| crystal | space group | case | theory | remark | result |
|---|---|---|---|---|---|
| Co at the coincidence interface of Ir(111) with N-terminated WC-type TaN(0001) | - | one solute atom per 1.02 nm², matched at 16:13 surface cells, rotated by 13.9°, TaN strained by 2.7% and 2.7% | GGA-PBEsol | the same calculation in r2SCAN missed its lab check; an idealized interface, with no sites tried inside the TaN; the fracture surfaces are metastable | free-surface minus interface segregation energy per solute atom (Rice-Wang, negative = embrittling), with the solute on the TaN fracture surface 0.66 eV |
| m-O2Zr | - | carbon-on-oxygen substitution complexed with a titanium-on-zirconium substitution, charge -1, spin 1/2, on the O site with 4 Zr at a mean 2.21 Å, about C1 symmetry, nucleus: Ti with 6 O at 1.91 to 2.42 Å and 1 C at 1.99 Å, part of the defect, 1.99 Å from the atom with the most spin | HSE06 | transition-metal guests' couplings missed their lab check; this charge is never the stable one; much of the isotropic part may be the PAW potential's error; the orbital term is left out, and may be large | isotropic hyperfine parameter a for ⁴⁷Ti 1.67 MHz |
| the reaction Ir(C2H4)2(acac)* → Ir(CH3C(O)CHC(CH2)O)(C2H4)2* + H* on Ir(100) | - | acac: acetylacetonate | harmonic transition-state theory on optB88-vdW//rev-vdW-DF2 | the same calculation in rev-vdW-DF2 missed its lab check on barriers; it probably has a faster way to split | log10 of the forward rate constant in s⁻¹ at 200 °C 6.8; log10 of the forward rate constant in s⁻¹ at 300 °C 7.9; log10 of the forward rate constant in s⁻¹ at 400 °C 8.6; log₁₀ of the surface reaction probability per collision from the gas phase at 300 °C 0.0 |
| Co monomer at a close-packed step on V(110) | - | - | r²SCAN+rVV10 | the adatom is metastable, as it's lower once it enters or rearranges the surface; the program warned about an electronic state; functionals disagree on its spin | total-energy difference, adatom at the base of the step minus adatom on the terrace -0.369 eV |
| dissociation of adsorbed SiH2Cl2 into SiHCl2* and H* on Si-terminated NiSi2(111) bearing 1.7 PF3 per nm² | - | slab area 1.15 × 10⁻¹⁴ cm² per cell | r²SCAN+rVV10//rev-vdW-DF2 | the same calculation in rev-vdW-DF2 missed its lab check on clean surfaces' barriers | energy of the activated complex relative to the reactant in the gas phase 0.16 eV; difference in gas-referenced transition-state energy between the covered and clean surfaces (covered − clean) -0.03 eV |
| monoclinic HfO2 | P21/c | magnesium-on-hafnium substitution complexed with a scandium-on-hafnium substitution, charge 0, spin 1/2, about C1 symmetry, nucleus: O with 2 Hf at 2.01 to 2.09 Å and 1 Sc at 2.10 Å, 2.56 Å from the atom with the most spin | r²SCAN on HSE06 geometries | - | ¹⁷O quadrupolar coupling constant C_Q 0.89 MHz; site spin magnetisation (Voronoi-cell integration) 0.074 electrons |
| Ru on one Ti site 0.2 Å below the TiN(100) surface | - | - | rev-vdW-DF2 | - | height of Ru relative to the top atomic plane of the clean surface -0.13 Å; shift of Ru from its lattice site 0.04 Å; Ru–N nearest-neighbour distance 2.13 Å; Ru–Ti nearest-neighbour distance 2.89 Å; Bader effective charge of Ru 0.69 e; max. host atom displacement 0.13 Å |
| amorphous ternary oxide containing indium and zinc in a mole ratio of 1 to 5 | - | Zn atom (bonded to 4 O at 1.94 to 2.00 Å) (the higher in coupling of 2 such), undefected host, quenched structure no. 3 | LAK on r²SCAN geometries | such values missed their lab check; a learned potential made the glass | ⁶⁷Zn quadrupolar coupling constant C_Q 17.7 MHz |
| gaseous HfF2(OH) | - | name: difluoro(hydroxo)hafnium | G0W0@ωB97X-D3(BJ)//ωB97X-D3(BJ) | not checked against measurements | ionization energy of occupied level 7, counted from the highest, degenerate levels grouped 30.8 eV; ionization energy of occupied level 8, counted from the highest, degenerate levels grouped 34.9 eV; ionization energy of occupied level 9, counted from the highest, degenerate levels grouped 35.5 eV |
| low quartz (O2Si) | - | hafnium-on-silicon substitution complexed with sodium in an interstitial position, charge 0, spin 1/2, about C1 symmetry, nucleus: Hf with 4 O at 1.95 to 2.03 Å, part of the defect and with the most spin | HSE06 | this charge is never the stable one | site spin magnetisation (Voronoi-cell integration) 0.579 electrons; local s-channel spin population (PAW-sphere projection) 0.020 electrons; atomic p spin population ρ_p (PAW sphere) 0.003 electrons; d-orbital spin population in the atom's PAW sphere 0.373 electrons |
| GaSb | F-43m | under a constant hydrostatic pressure of 4 GPa, in tension along [100], other stresses relaxed, stress and strain counted from the hydrostatic state | r²SCAN | - | deformation enthalpy at 27.5% elongation 403.0 meV/atom; deformation enthalpy at 28.7% elongation 431.1 meV/atom; deformation enthalpy at 30% elongation 457.8 meV/atom |
| F-decorated V_O near the interface of amorphous Al2O3 on SnO(001) | - | a-Al2O3 side of interface 1, d = 1.1 Å | HSE06+D3(BJ) | one site in one model | net spin moment, q = 0 1 μ_B; F–Al bond length, the shortest bond of the F atom, in charge state 0 1.690 Å; intrinsic atomic orbital (IAO) partial charge of F in charge state 0 -0.59 e; largest atomic Hirshfeld spin population, on Al, charge state 0 0.52 μ_B |
| cubic AsB | - | antisite arsenic on the boron sublattice complexed with antisite arsenic on the boron sublattice, lowest formation energy configuration for each q | DD-r²SCAN | the spin is unsure; the pair may not be bound; not checked against measurements | defect relaxation volume in charge state +2 at E_F = E_VBM 35.2 Å3; relaxation volume in charge state +2 with the Fermi level at the conduction band minimum 33.2 Å3; lowest (most negative or least positive) strain derivative of the formation energy among defect orientations, (001) biaxial tension, charge state +2, Fermi level at the valence band maximum -524 meV/%; maximum dE_f/dε over defect orientations for biaxial tensile strain in the (001) plane, q = +2, E_F at the VBM -423 meV/%; dE_f/dε for uniaxial stress ∥ [110] (ε > 0 in tension, q = +2, E_F = E_VBM, min. over orientations) -279 meV/%; strain coefficient of the formation energy (tension positive) for uniaxial loading along [110] with free lateral relaxation, most positive over orientations, charge +2, Fermi level at E_V -198 meV/% |
| SiH2OCH(CH3)2* dissociation into CH3CH(CH3)O* and SiH2* on the Si/Ti-terminated Ti5Si3(0001) surface | - | - | r²SCAN+rVV10//rev-vdW-DF2 | the same calculation in rev-vdW-DF2 missed its lab check; run without spin, with rev-vdW-DF2's change with spin added; the program warned about an electronic state; the barrier may be too low, as DFT didn't follow the whole path | barrier height from the adsorbed reactant to the transition state 0.60 eV |
| Mo(110)-(2×1) with 0.5 ML of O in threefold hollow sites | - | C atom (bonded to 3 H and N; one of 2 alike) of intact adsorbed SiH3(NMe2), surface coverage 0.89 nm⁻² | r²SCAN on r²SCAN+rVV10 geometries | at best metastable, as a reacted form is lower; the hole is probably overscreened in this small cell | Bader charge on C in the core-hole state, including the charge of the hole -0.75 e; extra electrons in the adsorbate's Bader volumes with the core hole relative to the ground state (overestimate of charge transfer) 0.31 |
| silicon segregated at the Ir(111)∥TiN(001) coincidence interface | - | 1.02 nm² of interface per solute atom, surface cell ratio 16:11, relative rotation 4.3°, residual TiN strain 3.6% / 0.3% | r²SCAN | not checked against measurements; an idealized interface, with no sites tried inside the TiN | free-surface segregation energy of a solute from a substitutional site in bulk Ir to the TiN fracture surface (negative if bound) 1.15 eV |
| amorphous ZrF4 | - | reaction ZrI2* + F* + HI(g) → ZrI3* + HF(g) at a top Zr atom (originally bonded to 6 F), periodic surface cell, 1.39 nm² in area | r²SCAN+rVV10 | not checked against measurements; one site of one small amorphous model | energy change on ligand uptake 0.77 eV |
| diamond (C) | - | substitutional magnesium impurity complexed with a substitutional silicon impurity, charge -1, spin 1/2, about Cs symmetry, nucleus: C with 4 C at 1.55 to 1.58 Å, 2.56 Å from the atom with the most spin, mean of 2 alike | DD-PBE0 on HSE06 geometries | - | isotropic ¹³C hyperfine coupling constant 17.1 MHz; b(¹³C) (where A∥ = a + 2b) 1.49 MHz; site spin magnetisation (Voronoi-cell integration) 0.012 electrons |
| aqueous conversion of [Sn(C6H4O2)(OH)3(H2O)]⁻ (octahedral, singlet, ligand bound by 2 phenolic O) to [Sn(C6H4O2)(OH)3]⁻ (trigonal bipyramidal, singlet, ligand bound by 2 phenolic O) | - | balanced by liquid water; ligand, in any protonation state: catecholate | PBE0-D3(BJ)/SMD//B3LYP-D4 with no outer waters | not checked against measurements | standard free energy change ΔG° at 25 °C -1.2 kJ mol⁻¹ |
| pristine (110) facet of Ta | - | ordered monolayer of the sulfonic acid C8H18O3S (R-SO3H → RSO3* + ½ H2, R = octyl), surface density 3.72 molecules per nm², 2 in each cell | optB88-vdW on rev-vdW-DF2 geometries | this kind of calculation missed its lab check; such changes were mostly too negative; noisy by about 0.05 eV; its size may be too small, as electrons may leak into the layer | work function change upon coating -3.25 eV |
| non-crystalline In–Ga–Zn oxide with [In]:[Ga]:[Zn] = 3:2:1 | - | O atom (bonded to 1 In, 1 Ga and 1 Zn; 3.38 Å from the defect) at an O vacancy (charge +2; the missing O was bonded to 1 In, 1 Ga and 1 Zn; nearest metals Ga at 2.1 Å, Zn at 2.1 Å, In at 2.2 Å, Ga at 3.1 Å and Ga at 3.3 Å) | r²SCAN | such values missed their lab check; a learned potential made the glass | oxygen-17 quadrupolar coupling C_Q 4.92 MHz; η (EFG) 0.63 |
| the reaction Al(CH3)3I* → Al(CH3)3* + I* on Al-terminated D023-ZrAl3(110) | - | - | RPBE//rev-vdW-DF2 | an adsorbate has partly split; only an estimate, as no saddle converged | barrier height from the adsorbed reactant to the transition state 0.11 eV |
| N2H4(ads) → 2 NH2(ads) on Rh(111) with 11.9 preadsorbed F atoms per nm² | - | slab area 1.01 × 10⁻¹⁴ cm² per cell | optB88-vdW//rev-vdW-DF2 | the same calculation in rev-vdW-DF2 missed its lab check on clean surfaces' barriers; the layer rearranges into a higher form than its reference, and a lower one may exist | E_a,rev (from separately adsorbed products) 1.42 eV |
| 4H-CSi | P63mc | sulfur-on-carbon substitution complexed with a carbon interstitial, hexagonal C site, spin moment 1 μB in charge state +1 and 0 μB in charge state 0, metastable in charge state 0 | HISS | from an extrapolated curve; such barriers missed their lab check, and real ones can be far lower | height of the crossing point above the initial-state minimum in the configuration coordinate diagram, hole capture at q = 0 1.25 eV |
| polar orthorhombic (Pca21) ZrO2 with Sc on 6.25% of the cation sites and W on 3.12% of the cation sites | - | stress-free, one quasi-random Zr29Sc2WO64 cell, uniform polarization reversal with oxygen crossing the cation planes, through Pbcm | GGA-PBEsol | not checked against measurements | polarization reversal barrier 134.8 meV per formula unit; energy difference between the reversed and initial states at fixed dopant positions 1.4 meV per formula unit; P_s = ΔP/2 along the c axis 67.3 μC/cm2 |
| I-adsorbed Nb(110) (θ = 3.3 I/nm², initially adsorbate-free surface) | - | removal of one surface atom as Nb(g), periodic surface cell, 0.92 nm² in area | r²SCAN+rVV10 | not checked against measurements; an upper bound | energy cost of removal at the easiest site found, with any ligands abstracted from the surface 7.92 eV |
| substitutional Cl on the Cu sublattice at the (211) twin boundary in θ-CuAl2 | - | solute coverage of one atom per 0.74 nm² | GGA-PBEsol | not checked against measurements; may depend strongly on the coverage; the solute relaxes over 1 Å off that site | segregation energy from its most stable form, off the lattice sites beside an empty Cu site, in bulk CuAl2 (negative if bound) (most stable site) -0.74 eV |
| reaction Mn(O2CH)2(g) + e⁻ → Mn(O2CH)⁻(g) + O2CH(g) | - | - | CCSD(T)//ωB97X-D3(BJ) | not checked against measurements | minimum energy thermochemically required for the reaction at 0 K 4.22 eV |
| O_i in a-In-Ga-Zn-O (In:Ga:Zn = 1:3:2) | - | averaged over sites | HSE06 (relaxed in HSE06) | a learned potential made the glass; not checked against measurements; it may sooner change its charge at most sites; a lower hop is often missed | lowest single-hop barrier (charge 0, the O-O bond passes to another pair of O) 1.44 eV |
| amorphous Al3O3N | - | reaction Al-N + H2 → Al-H + H-N of one molecule with one Al-N bond, at one 2.04 Å bond picked for a low transition state, with the attacked Al bonded to 1 O and 3 N, and the leaving N to 4 Al at angles of 107°, 110° and 112° to the bond | r²SCAN on r²SCAN+rVV10 geometries | barely checked against measurements; a learned potential made the glass; other bonds change too; probably about 0.2 eV too low, to judge by coupled cluster on molecules; the search is unsure in glasses with a metal | transition state energy E_TS (referenced to the free gas and pristine glass) 1.34 eV; activation energy relative to the molecule's lowest-energy state next to the bond 0.56 eV |
| a regular Hf-O bond near the interface of amorphous HfO2 on monolayer WSe2 | - | 2.4 Å into the amorphous HfO2 from interface 1, total charge 0, reaction: Hf-O + HF → Hf-F + H-O | r²SCAN+rVV10 + transition-state theory with a kT/h prefactor | one path at one site in one model; not checked against measurements | base-10 logarithm of the zero-point-corrected forward rate in s⁻¹ at 125 °C -0.1; base-10 logarithm of the zero-point-corrected forward rate in s⁻¹ at 400 °C 5.5; log10 of the ZPE-corrected reverse rate constant in s⁻¹ at 125 °C -4.0; log10 of the ZPE-corrected reverse rate constant in s⁻¹ at 400 °C 3.1 |
| CoCp(CO)2 adsorbed on Ge(100)-(2×1), with one OH and one H on each dimer, and every OH on the same side of the row | - | 0.78 intact molecules per nm² | r²SCAN+rVV10 | at best metastable, as a reacted form is lower in r2SCAN+rVV10 | surface deformation energy 0.07 eV; ΔE_def of the adsorbate 0.01 eV; adsorbate-surface interaction energy relative to the deformed fragments -0.73 eV; adsorption energy contribution from nonlocal vdW correlation -0.36 eV |